Calculated properties

1. BaPt$_{3}$As (C2/c): r²SCAN+SOC density of states within about 0.4 eV of the Fermi level 0.448 states/eV per atom
2. Zr$_{5}$SnSb$_{2}$ (C2/c), neutral H$_\text{i}$, 32-atom cell: SOGGA density of states within about 0.4 eV of the Fermi level 0.766 states/eV per atom
3. Hf$_{3}$NbMo$_{2}$N$_{6}$ (R3), Ta$_\text{Nb}$, 1 in 4: r²SCAN+SOC density of states within about 0.4 eV of the Fermi level 0.267 states/eV per atom
4. CaMg$_{2}$La (Fm-3m): DFT-r2SCAN density of states within about 0.4 eV of the Fermi level 0.832 states/eV per atom
5. Ta$_{3}$Nb$_{4}$N$_{7}$ (I4/mmm), Bi$_\text{Nb}$ (site 1 of 2), 25% Bi: DFT-r2SCAN density of states within about 0.4 eV of the Fermi level 0.391 states/eV per atom
6. Ti$_{4}$W$_{4}$C$_{5}$ (R3m), P$_\text{C}$ (site 2 of 3), 1 in 10: vdW-DF2 density of states within about 0.4 eV of the Fermi level 0.538 states/eV per atom
7. Ni6In2C (P4/mmm), neutral Ni vacancy (12-fold site), 36-atom cell: DFT-r2SCAN density of states within about 0.4 eV of the Fermi level 0.593 states/eV per atom
8. TaNbN2 (P3m1), O substituting for N (site 3 of 8), 3.12% O: DFT-r2SCAN density of states within about 0.4 eV of the Fermi level 0.147 states/eV per atom